Cu3TiS4 (space group P-43m) by r2SCAN meta-GGA => net magnetic moment μ 0.1 Bohr magnetons per atom